DFT results

cleavage of the Si-N bond in SiF3-N(SiH3)2 (a Si3N4 model cluster) by aqueous F⁻, 6 extra explicit H2O, [etchant] = 1 M, associative pathway / ωB97M-V/SMD//B3LYP-D4 (remark: this method missed its lab check) / Eel(reactant complex) − Eel(separated reactants): -37.7 kJ mol⁻¹ / ΔE_elec of the first intermediate (adduct) vs. separated reactants: -103.2 kJ mol⁻¹ / ΔEel(TS2, Si–O formation) vs. separated reactants: -84.7 kJ mol⁻¹ / relative electronic energy of the second intermediate (adduct, separated reactants set to zero): -103.2 kJ mol⁻¹ / TS3 electronic energy relative to the sum of the isolated reactant energies (2-fold H transfer): -48.9 kJ mol⁻¹ / IM3 adduct electronic energy (vs. free reactants): -111.8 kJ mol⁻¹
the aqueous oxidation of the Si-H bond of SiH(NH2)2-H (a cluster model of hydrogen-rich nitride or polysilazane) by H2O2, 3 further explicit waters, etchant at 1 mol/L, multistep oxidation / ωB97M-V/SMD//B3LYP-D4 (remark: this method missed its lab check) / Eel(reactant complex) − Eel(separated reactants): -37.4 kJ mol⁻¹ / Eel(TS1) − Eel(separated reactants) for Si–O bond formation with 2 H transfers: 10.5 kJ mol⁻¹ / ΔE_elec of the first intermediate (adduct) vs. separated reactants: -14.4 kJ mol⁻¹ / ΔE_elec of transition state TS2 (2-fold H transfer) vs. separated reactants: -14.3 kJ mol⁻¹ / relative electronic energy of the second intermediate (adduct, separated reactants set to zero): -77.4 kJ mol⁻¹ / ΔE(TS3) from separated reactants, Si–O formation with H transfer: -33.9 kJ mol⁻¹
reaction of the F⁻ anion with Ge(OH)3–OGe(OH)3 (model compound for GeO2) that cleaves the Ge–O linkage in water, 2 extra explicit H2O, [etchant] = 1 M, associative pathway / ωB97M-V/SMD//B3LYP-D4 (remark: this method missed its lab check) / Eel(reactant complex) − Eel(separated reactants): -88.0 kJ mol⁻¹ / TS1 electronic energy relative to the free reactants (Ge-F bond forms): -73.6 kJ mol⁻¹ / ΔE_elec of the intermediate (adduct) vs. separated reactants: -101.0 kJ mol⁻¹ / ΔE_elec of the Ge–O bond-breaking transition state TS2 vs. separated reactants: -40.4 kJ mol⁻¹ / ΔE_elec of the product complex vs. separated reactants: -92.7 kJ mol⁻¹
the aqueous cleavage of the Al-N bond of Al(NH2)2(NH3)-NHAl(NH2)2(NH3) (a cluster model of AlN) by HF2⁻, 3 further explicit waters, etchant at 1 mol/L, a path on which the metal first binds the new group / ωB97M-V/SMD//B3LYP-D4 (remark: this method missed its lab check; includes the metal's uptake of water; the metal may hold too few waters; forms with a further bridge, which can be much lower, were left out) / Eel(reactant complex) − Eel(separated reactants): -315.7 kJ mol⁻¹ / TS1 electronic energy relative to the free reactants (Al-F bond forms): -289.3 kJ mol⁻¹ / electronic energy of the pre-cleavage intermediate bearing a new non-water ligand on the metal, referenced to the free reactants: -322.5 kJ mol⁻¹ / ΔE_elec of the Al–N bond-breaking transition state TS2 vs. separated reactants: -276.0 kJ mol⁻¹ / ΔE_elec of the product complex vs. separated reactants: -339.0 kJ mol⁻¹
aqueous SiF3-NHSi(CH3)3 + H3PO4 reaction (Si–N cleavage, SiCN cluster model), 3 extra explicit H2O, [etchant] = 1 M, associative pathway / ωB97M-V/SMD//B3LYP-D4 (remark: this method missed its lab check) / Eel(reactant complex) − Eel(separated reactants): -30.0 kJ mol⁻¹ / TS1 electronic energy relative to the free reactants (Si-O bond forms): -36.7 kJ mol⁻¹ / ΔE_elec of the first intermediate (adduct) vs. separated reactants: -54.4 kJ mol⁻¹ / electronic energy of TS2 (H transfer) relative to the separated reactants: -48.3 kJ mol⁻¹ / relative electronic energy of the second intermediate (adduct, separated reactants set to zero): -92.3 kJ mol⁻¹ / Eel(TS3, Si–O forming) − Eel(separated reactants): -65.4 kJ mol⁻¹
the aqueous cleavage of the Si-Si bond of Si(SiH3)2F-SiH3 (a cluster model of silicon) by HF2⁻ with NH4⁺, 3 further explicit waters, etchant at 1 mol/L, its parts already together, associative path / ωB97M-V/SMD//B3LYP-D4 (remark: this method missed its lab check) / Eel(reactant complex) − Eel(separated reactants): -48.4 kJ mol⁻¹ / ΔE_elec of the intermediate (adduct) vs. separated reactants: -41.9 kJ mol⁻¹ / ΔE(TS2) relative to separated reactants, Si-Si bond cleavage with 2 H transfers: 34.4 kJ mol⁻¹ / ΔE_elec of the product complex vs. separated reactants: -152.6 kJ mol⁻¹
the aqueous cleavage of the Si-Ge bond of SiF3-Ge(GeH3)3 (a cluster model of SiGe) by water, 3 further explicit waters, in pure water, associative path / ωB97M-V/SMD//B3LYP-D4 (remark: this method missed its lab check) / Eel(reactant complex) − Eel(separated reactants): -27.9 kJ mol⁻¹ / TS1 electronic energy relative to infinitely separated reactants (Si-O bond forming, H transferring): 12.7 kJ mol⁻¹ / ΔE_elec of the first intermediate (adduct) vs. separated reactants: -43.4 kJ mol⁻¹ / ΔE_elec of the Si–Ge bond-breaking transition state TS2 vs. separated reactants: 24.1 kJ mol⁻¹ / Eel(INT2, bond cleaved, new group on the center) − Eel(separated reactants): 5.2 kJ mol⁻¹ / electronic energy of the third saddle point (H transfer) relative to the separated-reactant limit: 8.4 kJ mol⁻¹
aqueous-phase In–N bond scission by HF + H3O⁺ in the InN model cluster In(NH2)2(NH3)-NHIn(NH2)2(NH3), 3 extra explicit H2O, [preassociated etchant] = 1 M, via initial coordination of the entering group to the metal / ωB97M-V/SMD//B3LYP-D4 (remark: this method missed its lab check; includes the metal's uptake of water; the metal may hold too few waters; forms with a further bridge, which can be much lower, were left out) / Eel(reactant complex) − Eel(separated reactants): -508.0 kJ mol⁻¹ / TS1 electronic energy relative to the free reactants (In-F bond forms): -477.1 kJ mol⁻¹ / electronic energy of the pre-cleavage intermediate bearing a new non-water ligand on the metal, referenced to the free reactants: -523.2 kJ mol⁻¹ / ΔE_elec of the In–N bond-breaking transition state TS2 vs. separated reactants: -438.2 kJ mol⁻¹ / ΔE_elec of the product complex vs. separated reactants: -509.5 kJ mol⁻¹
aqueous oxidation of the Ge-Ge bond of GeH3-GeH3 (a cluster model of germanium) by H2O2 with HF, 3 extra explicit H2O, preassociated etchant at 1 mol/L, concerted oxidation / ωB97M-V/SMD//B3LYP-D4 (remark: this method missed its lab check) / Eel(reactant complex) − Eel(separated reactants): -16.0 kJ mol⁻¹ / ΔE_elec of the product complex vs. separated reactants: -386.0 kJ mol⁻¹
H3PO4-assisted hydrolysis of the Si–O bond in the SiO2 cluster model Si(OSiH3)(OH)2-OH in aqueous solution, 3 extra explicit H2O, [etchant] = 1 M, associative pathway / ωB97M-V/SMD//B3LYP-D4 (remark: this method missed its lab check) / Eel(reactant complex) − Eel(separated reactants): -49.2 kJ mol⁻¹ / TS1 electronic energy relative to infinitely separated reactants (Si-O bond forming, H transferring): 5.6 kJ mol⁻¹ / ΔE_elec of the intermediate (adduct) vs. separated reactants: 4.7 kJ mol⁻¹ / electronic energy of TS2 (Si–O bond cleavage and 2 H transfers) relative to separated reactants: 9.3 kJ mol⁻¹ / ΔE_elec of the product complex vs. separated reactants: -44.5 kJ mol⁻¹
the aqueous cleavage of the Ge-O bond of Ge(OH)3-OSiH3 (a cluster model of SiGe's oxide) by acid hydrolysis with H3O⁺, 4 further explicit waters, etchant at 1 mol/L, associative path / ωB97M-V/SMD//B3LYP-D4 (remark: this method missed its lab check; probably too high, as the hydronium must stay beside the bond) / Eel(reactant complex) − Eel(separated reactants): -45.2 kJ mol⁻¹ / TS1 electronic energy relative to the free reactants (Ge-O bond forms): -26.9 kJ mol⁻¹ / ΔE_elec of the first intermediate (adduct) vs. separated reactants: -40.9 kJ mol⁻¹ / electronic energy of TS2 (H transfer) relative to the separated reactants: -20.8 kJ mol⁻¹ / relative electronic energy of the second intermediate (adduct, separated reactants set to zero): -26.7 kJ mol⁻¹ / electronic energy of the third saddle point (H transfer) relative to the separated-reactant limit: -19.5 kJ mol⁻¹
NH3-assisted hydrolysis of the Ge–Ge bond in the germanium cluster model GeH(OH)2-GeH3 in aqueous solution, 3 extra explicit H2O, [etchant] = 1 M, associative pathway / ωB97M-V/SMD//B3LYP-D4 (remark: this method missed its lab check) / Eel(reactant complex) − Eel(separated reactants): -44.8 kJ mol⁻¹ / TS1 electronic energy relative to infinitely separated reactants (Ge-O bond forming, H transferring): -3.8 kJ mol⁻¹ / ΔE_elec of the first intermediate (adduct) vs. separated reactants: -17.2 kJ mol⁻¹ / ΔEel(TS2, Ge–Ge cleavage) vs. separated reactants: 34.4 kJ mol⁻¹ / Eel(INT2, bond cleaved, new group on the center) − Eel(separated reactants): 21.9 kJ mol⁻¹ / electronic energy of the third saddle point (H transfer) relative to the separated-reactant limit: 56.0 kJ mol⁻¹